Within DFT-PBEsol, monoclinic K$_{4}$HClBr$_{2}$ (P2/m) (+2.25% biaxial strain in the (001) plane, other dimensions held) is found to have a static k value of 8.
Zn2Si2PSb3 (C2) was studied in hybrid DFT (HSE06), where its heat of formation equals -0.1 eV per atom.
hexagonal Sc$_{2}$TiB$_{6}$ (P6/mmm) was studied in DFT (r2SCAN), where its near-Fermi-level density of states (DOS, window half-width ≈ 0.2 eV) equals 0.258 states/eV per atom.
tetragonal ScHfCuZn (P4mm) was studied in DFT-PBEsol, where its crystal density equals 8.581 g/cm³, its mean distance to the closest neighbouring atom equals 2.791 angstrom, its a equals 3.202 angstrom, its lattice parameter c equals 6.652 angstrom and its average distance from the Cu site to its 8 nearest neighbors equals 2.781 angstrom.